At the HSE06 hybrid DFT level, a Ca atom occupying a Sr lattice site in TaSr$_6$O$_8$ (space group Fm$\bar{3}$m) (1/12 substitution) shows a density of states N(E) averaged over approximately E$_F$ ± 0.4 eV of 0.193 states/eV per atom.
According to r2SCAN+rVV10, a two-dimensional structure of 1T-SnS$_2$ (3-layer stack) has a hole effective mass (harmonic mean over directions) of 0.681 m_0.
According to HSE06 hybrid DFT, a neutral N interstitial in ScZrP2 (space group R-3m) (52-atom cell) has a density of states N(E) averaged over approximately E$_F$ ± 0.4 eV of 0.266 states/eV per atom.
According to HSE06 hybrid DFT, a Na atom occupying a W lattice site in ε-Fe2N-type W$_2$C (1/18 substitution) has a substitution energy of 1.82 eV.
At the MACE-MPA-0 (machine-learned potential) level, Cu$_2$RhFe (space group I$\bar{4}$m2) (remark: without LO-TO splitting) shows a highest optical phonon frequency at Γ of 222 1/cm.
At the PET-OMat-S+D3(BJ) (machine-learned potential) level, a two-dimensional structure of GaInSe$_2$ (space group P3m1) (1L) shows a cleavage energy of 0.30 J/m².
At the DFT (PBEsol) level, Ag$_3$PtMg$_2$ (space group P2/m) shows a cell volume per atom of 16.7 Å^3/atom.
At the TM level, the (001) surface of CrPd2Au6 (space group C2/m) (12.1 Å film) (remark: not the ground state) shows an electron work function of 5.06 eV.
According to HSEsol, the (110) surface of ZnRhIrSi (space group F$\bar{4}$3m) (6.3 Å thick film) (remark: doubtful) has a density of states N(E) averaged over approximately E$_F$ ± 0.2 eV of 0.308 states/eV per atom.
According to MS-PBEl, a neutral P vacancy (site 4 of 4) in InGaP2 (space group P-4m2) (32-atom cell, from the pure elements) (remark: doubtful: it includes the strain energy of another functional's geometry) has a formation energy of 3.07 eV.
According to r2SCAN+rVV10, a Cl atom occupying a Br lattice site (site 1 of 3) in MoBr$_4$ (space group C2/m) (1/24 substitution) has a total spin moment m$_s$ of the cell of 6 μB and a maximum local spin moment of 0.866 μB.
At the r2SCAN meta-GGA level, neutral antisite Cu on the Ge sublattice in CdCu$_2$GeSe$_4$ (space group Pc) (32-site supercell) shows a mean radial displacement of the defect's first coordination shell (positive outward) of -0.023 Å and a greatest distance moved by any host atom of 0.149 Å.